With PBEsol, we obtain for RuMo2IrSi8 in Cmmm a D_calc of 6.535 g/cm^3, a mean nearest-neighbour (NN) spacing of 2.469 Å, a length of lattice vector a of 7.129 Å, a b of 14.19 Å, a c-axis length of 3.567 Å and a Mo–neighbour distance averaged over the 8 closest atoms of 2.577 Å.

Calculations on HfZr3C3N in C2/m with PBE yield a D_calc of 8.206 g/cm^3, a mean nearest-neighbour (NN) spacing of 2.327 Å, a N–neighbour distance averaged over the 6 closest atoms of 2.335 Å and a C–neighbour distance averaged over the 6 closest atoms of 2.333 Å.

Calculations on In5AlAs2P4 in Pmm2 with r²SCAN yield a D_calc of 4.725 g/cm^3, a mean nearest-neighbour (NN) spacing of 2.505 Å, a length of lattice vector a of 4.173 Å, a b of 12.51 Å, a c-axis length of 5.890 Å and a P–neighbour distance averaged over the 4 closest atoms of 2.534 Å.

Calculations on SnSiO4 in Pnc2 with r²SCAN yield a D_calc of 5.957 g/cm^3, a mean nearest-neighbour (NN) spacing of 1.774 Å, a length of lattice vector a of 4.813 Å, a b of 4.477 Å, a c-axis length of 5.454 Å and a Sn–neighbour distance averaged over the 6 closest atoms of 2.042 Å.

Calculations on ScInGa2O6 in R3 with PBEsol yield a D_calc of 6.071 g/cm^3, a mean nearest-neighbour (NN) spacing of 1.968 Å, a length of lattice vector a of 5.214 Å, a c-axis length of 13.78 Å, a Sc–neighbour distance averaged over the 6 closest atoms of 2.114 Å and an In–neighbour distance averaged over the 6 closest atoms of 2.179 Å.

Calculations on Si3GeC4 in P-43m with PBE yield a D_calc of 3.902 g/cm^3, a mean nearest-neighbour (NN) spacing of 1.912 Å, a length of lattice vector a of 4.435 Å, a Si–neighbour distance averaged over the 4 closest atoms of 1.903 Å and a Ge–neighbour distance averaged over the 4 closest atoms of 1.975 Å.

Calculations on Ta3NbV2AsP5 in Cm with PBEsol yield a D_calc of 8.954 g/cm^3, a mean nearest-neighbour (NN) spacing of 2.456 Å, a length of lattice vector a of 11.60 Å, a b of 3.269 Å, a c-axis length of 9.868 Å and a cell angle beta (conventional cell) of 106.4 degrees.

With PBE, we obtain for Ga2Al2Sb3As in Pm a D_calc of 4.645 g/cm^3, a mean nearest-neighbour (NN) spacing of 2.592 Å, a length of lattice vector a of 7.459 Å, a b of 4.312 Å, a c-axis length of 7.463 Å and a cell angle beta (conventional cell) of 109.3 degrees.

Calculations on MgCd2ZnTe3S in P1 with PBEsol yield a D_calc of 5.112 g/cm^3, a mean nearest-neighbour (NN) spacing of 2.523 Å, a length of lattice vector a of 6.194 Å, a b of 6.199 Å, a c-axis length of 7.525 Å and a Te–neighbour distance averaged over the 4 closest atoms of 2.754 Å.

Calculations on IrNi2CuPtAl5 in Cm with PBEsol yield a D_calc of 8.381 g/cm^3, a mean nearest-neighbour (NN) spacing of 2.458 Å, a length of lattice vector a of 11.86 Å, a b of 4.020 Å, a c-axis length of 6.903 Å and a cell angle beta (conventional cell) of 122.2 degrees.

With PBE, we obtain for GaB3P4 in P-43m a D_calc of 3.393 g/cm^3, a mean nearest-neighbour (NN) spacing of 2.058 Å, a length of lattice vector a of 4.801 Å, a Ga–neighbour distance averaged over the 4 closest atoms of 2.231 Å and a B–neighbour distance averaged over the 4 closest atoms of 2.033 Å.

Calculations on MgCdS2 in P4/mmm with PBE yield a D_calc of 4.267 g/cm^3, a mean nearest-neighbour (NN) spacing of 2.693 Å, a Cd–neighbour distance averaged over the 6 closest atoms of 2.693 Å and a Mg–neighbour distance averaged over the 6 closest atoms of 2.693 Å.

With r²SCAN, we obtain for Al3InGa2P2Sb4 in C2 a D_calc of 4.556 g/cm^3, a mean nearest-neighbour (NN) spacing of 2.547 Å, a length of lattice vector a of 5.995 Å, a b of 17.93 Å, a c-axis length of 5.995 Å and a cell angle beta (conventional cell) of 90.24 degrees.

With PBEsol, we obtain for CoAu3 in Pm-3m (remark: not the ground state) a D_calc of 17.33 g/cm^3, a mean nearest-neighbour (NN) spacing of 2.803 Å, a length of lattice vector a of 3.964 Å, an Au–neighbour distance averaged over the 12 closest atoms of 2.803 Å and a Co–neighbour distance averaged over the 12 closest atoms of 2.803 Å.

Calculations on Pt3Si2 in Cmcm with PBEsol yield a D_calc of 14.31 g/cm^3, a mean nearest-neighbour (NN) spacing of 2.483 Å, a length of lattice vector a of 3.254 Å, a b of 12.10 Å, a c-axis length of 7.564 Å and a Si–neighbour distance averaged over the 7 closest atoms of 2.522 Å.

Calculations on Hf3ZrO8 in P1 with PBE yield a D_calc of 9.208 g/cm^3, a mean nearest-neighbour (NN) spacing of 2.069 Å, a length of lattice vector a of 5.061 Å, a b of 5.092 Å, a c-axis length of 5.281 Å and a Hf–neighbour distance averaged over the 7 closest atoms of 2.157 Å.

Calculations on Cd2Mg5Hg3S8TeSe in Pm with PBEsol yield a D_calc of 4.675 g/cm^3, a mean nearest-neighbour (NN) spacing of 2.498 Å, a length of lattice vector a of 7.118 Å, a b of 4.158 Å, a c-axis length of 17.12 Å and a cell angle beta (conventional cell) of 98.42 degrees.

With PBEsol, we obtain for CoFe2O4 in Fd-3m a D_calc of 6.049 g/cm^3, a mean nearest-neighbour (NN) spacing of 1.896 Å, a length of lattice vector a of 8.017 Å and a Co–neighbour distance averaged over the 4 closest atoms of 1.885 Å. In experiments on CoFe2O4 (Fd-3m), the density is 5.29 g/cm³ (spinel, X-ray density) and a = 8.38 Å (spinel, 293 K).

Calculations on CdBrCl in Cm with PBE+D3(BJ) yield a D_calc of 4.621 g/cm^3, a mean nearest-neighbour (NN) spacing of 2.697 Å, a length of lattice vector a of 6.802 Å, a b of 11.77 Å, a c-axis length of 6.576 Å and a cell angle beta (conventional cell) of 111.1 degrees.

Calculations on Pd3RuPt2Si3 in Amm2 with PBEsol yield a D_calc of 11.68 g/cm^3, a mean nearest-neighbour (NN) spacing of 2.414 Å, a length of lattice vector a of 3.650 Å, a b of 11.12 Å, a c-axis length of 6.269 Å and a Ru–neighbour distance averaged over the 4 closest atoms of 2.371 Å.

Calculations on KLi3 in Fm-3m with PBEsol yield a D_calc of 0.778 g/cm^3, a mean nearest-neighbour (NN) spacing of 3.463 Å, a length of lattice vector a of 7.997 Å, a K–neighbour distance averaged over the 8 closest atoms of 3.463 Å and a Li–neighbour distance averaged over the 8 closest atoms of 3.463 Å.

Calculations on Mg2CdZn3O6 in P31m with PBE yield a D_calc of 4.851 g/cm^3, a mean nearest-neighbour (NN) spacing of 2.004 Å, a length of lattice vector a of 5.806 Å, a c-axis length of 5.315 Å, a Cd–neighbour distance averaged over the 4 closest atoms of 2.215 Å and a Mg–neighbour distance averaged over the 4 closest atoms of 1.973 Å.

With PBEsol, we obtain for Zr4C3N in Pm-3m a D_calc of 6.883 g/cm^3, a mean nearest-neighbour (NN) spacing of 2.322 Å, a length of lattice vector a of 4.643 Å, a N–neighbour distance averaged over the 6 closest atoms of 2.322 Å and a C–neighbour distance averaged over the 6 closest atoms of 2.322 Å.

Calculations on Ag2IBr in P4/mmm with PBEsol yield a D_calc of 7.046 g/cm^3, a mean nearest-neighbour (NN) spacing of 2.895 Å, a Br–neighbour distance averaged over the 6 closest atoms of 2.920 Å and an I–neighbour distance averaged over the 6 closest atoms of 2.920 Å.